Computed values

With AM05, we obtain for the Mo_V defect in tetragonal LuVS4 (I41/amd, tetragonal) (1 in every 6 substituted) (remark: doubtful) a net spin moment of the cell of 0.448 μB and a largest spin moment on one atom of 0.143 μB.

Calculations on the V_Ga[0] defect in trigonal ordered In0.5Ga0.5S0.5Se0.5 (P-3m1, trigonal) (32-atom supercell) with PBE+D3(BJ) (remark: doubtful) yield a net spin moment of the cell of 0.032 μB and a largest spin moment on one atom of 0.003 μB.

Calculations on the N_O defect (2-fold site) in orthorhombic PbTiO3 (Cmm2, orthorhombic) ((110)-oriented, in-plane biaxial strain of +1%, 1 of 18 sites doped) with DFT-PBE yield a net spin moment of the cell of 1 μB and a largest spin moment on one atom of 0.447 μB.

With r²SCAN+rVV10, we obtain for the V_Al[0] defect (site 3 of 4) in trigonal ordered AlSe0.75S0.25 (P3m1, trigonal) (32-atom supercell) (remark: doubtful: the moment doesn't fit the electron count, so bands are partly filled on this k-mesh) a net spin moment of the cell of 0.556 μB and a largest spin moment on one atom of 0.036 μB.